Calculations on orthorhombic Y2InSn3 (Cmmm) with r²SCAN yield a 4d-projected electron count per Y site in the occupied bands of 2.3, a centre of gravity of the occupied Y 4d states with respect to the Fermi energy of -2.25 eV, a 5s-projected electron count per In site in the occupied bands of 1.2, a centre of gravity of the occupied In 5s states with respect to the Fermi energy of -5.42 eV, a 5p-projected electron count per In site in the occupied bands of 1.9 and a centre of gravity of the occupied In 5p states with respect to the Fermi energy of -3.32 eV.

Calculations on trigonal La2GeI2 (P-3m1) with r2SCAN+rVV10 yield a 5d-projected electron count per La site in the occupied bands of 1.9, a 4f-projected electron count per La site in the occupied bands of 0.2, a VBM-referenced center of mass of the occupied La 4f partial DOS of -1.03 eV, a 4s-projected electron count per Ge site in the occupied bands of 1.4, a VBM-referenced center of mass of the occupied Ge 4s partial DOS of -6.80 eV and a 4p-projected electron count per Ge site in the occupied bands of 3.3.

With r²SCAN, we obtain for orthorhombic Sc3Co2Zn9 (Immm) a 3d-projected electron count per Sc site in the occupied bands of 2.2, a centre of gravity of the occupied Sc 3d states with respect to the Fermi energy of -1.75 eV, a 3d-projected electron count per Co site in the occupied bands of 8.0, a centre of gravity of the occupied Co 3d states with respect to the Fermi energy of -1.94 eV, a 3d-projected electron count per Zn site in the occupied bands of 10 and a centre of gravity of the occupied Zn 3d states with respect to the Fermi energy of -7.49 eV.

With r²SCAN, we obtain for orthorhombic Ca2Pt6AsP (Pmmn) a 3p-projected electron count per P site in the occupied bands of 3.6 and a centre of gravity of the occupied P 3p states with respect to the Fermi energy of -5.44 eV.

Calculations on triclinic Ag2ZrSe3 (P1) with r²SCAN yield a 4d-projected electron count per Ag site in the occupied bands of 9.8, a VBM-referenced center of mass of the occupied Ag 4d partial DOS of -3.66 eV, a 4d-projected electron count per Zr site in the occupied bands of 2.6, a 4p-projected electron count per Se site in the occupied bands of 4.7 and a VBM-referenced center of mass of the occupied Se 4p partial DOS of -2.71 eV.

With r²SCAN, we obtain for Sr6GaAl (I4/mmm) a 4s-projected electron count per Ga site in the occupied bands of 1.8, a centre of gravity of the occupied Ga 4s states with respect to the Fermi energy of -5.70 eV, a 4p-projected electron count per Ga site in the occupied bands of 3.0, a centre of gravity of the occupied Ga 4p states with respect to the Fermi energy of -1.11 eV, a 3p-projected electron count per Al site in the occupied bands of 3.0 and a centre of gravity of the occupied Al 3p states with respect to the Fermi energy of -1.11 eV.

With r²SCAN, we obtain for monoclinic AcGaZrO5 (C2/c) a 4s-projected electron count per Ga site in the occupied bands of 0.5, a VBM-referenced center of mass of the occupied Ga 4s partial DOS of -4.98 eV, a 4p-projected electron count per Ga site in the occupied bands of 0.8, a VBM-referenced center of mass of the occupied Ga 4p partial DOS of -2.82 eV, a 6d-projected electron count per Ac site in the occupied bands of 1.0 and a VBM-referenced center of mass of the occupied Ac 6d partial DOS of -2.12 eV.

Calculations on tetragonal CaLa2Sc2In5 (P4/mbm) with r²SCAN yield a 5d-projected electron count per La site in the occupied bands of 2.3, a centre of gravity of the occupied La 5d states with respect to the Fermi energy of -1.69 eV, a 4f-projected electron count per La site in the occupied bands of 0.2, a centre of gravity of the occupied La 4f states with respect to the Fermi energy of -0.81 eV, a 3d-projected electron count per Sc site in the occupied bands of 1.8 and a centre of gravity of the occupied Sc 3d states with respect to the Fermi energy of -1.30 eV.

Calculations on CaLa5Pt6 (Immm) with r²SCAN yield a 5d-projected electron count per La site in the occupied bands of 2.2, a centre of gravity of the occupied La 5d states with respect to the Fermi energy of -3.07 eV, a 4f-projected electron count per La site in the occupied bands of 0.2, a centre of gravity of the occupied La 4f states with respect to the Fermi energy of -2.67 eV, a 5d-projected electron count per Pt site in the occupied bands of 9.0 and a centre of gravity of the occupied Pt 5d states with respect to the Fermi energy of -3.28 eV.

Calculations on tetragonal Sr2La2MgRuO8 (P4/mmm) with r²SCAN yield a 5d-projected electron count per La site in the occupied bands of 1.2, a centre of gravity of the occupied La 5d states with respect to the Fermi energy of -3.19 eV, a 4f-projected electron count per La site in the occupied bands of 0.2, a centre of gravity of the occupied La 4f states with respect to the Fermi energy of -2.42 eV, a 4d-projected electron count per Ru site in the occupied bands of 5.9 and a centre of gravity of the occupied Ru 4d states with respect to the Fermi energy of -4.03 eV.

With r2SCAN+rVV10, we obtain for monoclinic Rb2CaSn2Se4 (C2/m) a 4p-projected electron count per Rb site in the occupied bands of 6.0, a VBM-referenced center of mass of the occupied Rb 4p partial DOS of -11.94 eV, a 5s-projected electron count per Sn site in the occupied bands of 1.6, a VBM-referenced center of mass of the occupied Sn 5s partial DOS of -6.53 eV, a 5p-projected electron count per Sn site in the occupied bands of 2.1 and a 4p-projected electron count per Se site in the occupied bands of 4.9.

Calculations on monoclinic K3Mn2USe6 (C2/m) with r2SCAN+rVV10 yield a 3p-projected electron count per K site in the occupied bands of 6.0, a VBM-referenced center of mass of the occupied K 3p partial DOS of -14.17 eV, a 3d-projected electron count per Mn site in the occupied bands of 5.3, a VBM-referenced center of mass of the occupied Mn 3d partial DOS of -3.13 eV, a 6d-projected electron count per U site in the occupied bands of 2.6 and a 5f-projected electron count per U site in the occupied bands of 2.8.

With r²SCAN, we obtain for orthorhombic LaOS (Cmce) a 5d-projected electron count per La site in the occupied bands of 1.3, a VBM-referenced center of mass of the occupied La 5d partial DOS of -3.61 eV, a 4f-projected electron count per La site in the occupied bands of 0.2, a VBM-referenced center of mass of the occupied La 4f partial DOS of -2.76 eV, a 2p-projected electron count per O site in the occupied bands of 4.7 and a VBM-referenced center of mass of the occupied O 2p partial DOS of -3.27 eV.

Calculations on C3H5LiO2 (P21/c) with r2SCAN+rVV10 yield a 1s-projected electron count per H site in the occupied bands of 0.7, a VBM-referenced center of mass of the occupied H 1s partial DOS of -4.09 eV, a 2p-projected electron count per C site in the occupied bands of 2.7, a VBM-referenced center of mass of the occupied C 2p partial DOS of -3.94 eV, a 2p-projected electron count per O site in the occupied bands of 4.8 and a VBM-referenced center of mass of the occupied O 2p partial DOS of -2.45 eV.

Calculations on monoclinic Ti5Rh6In (P2/m) with r²SCAN yield a 5p-projected electron count per In site in the occupied bands of 2.5 and a centre of gravity of the occupied In 5p states with respect to the Fermi energy of -3.65 eV.

With r²SCAN, we obtain for cubic Ra2LaRuO6 (Fm-3m) a 2p-projected electron count per O site in the occupied bands of 5.0 and a VBM-referenced center of mass of the occupied O 2p partial DOS of -2.33 eV.